DFT results

AgCu (Cmmm), (001) surface, 4.1 Å film; LDA (remark: doubtful: the k-mesh, or the interpolation on it, may be too coarse); N(E) within ~0.2 eV of EF: 0.341 states/eV per atom
SnGe3Si (R3m); PBEsol (remark: doubtful: it relaxed to a cell whose proportions differ from the given one's by over 8%); N(E) within ~0.4 eV of EF: 0.080 states/eV per atom
Hf2GaC (P63/mmc, no. 194), indium-on-gallium substitution, on 1 of 8 sublattice sites; PBEsol; substitutional energy: 0.3 eV
majindeite (Mg2Mo3O8); HISS (remark: doubtful: a label or description may not fit the structure that was computed); calculated width of the largest electronic gap close to EF: 2.481 eV; calculated ε(lowest unoccupied) − ε(highest occupied): 2.481 eV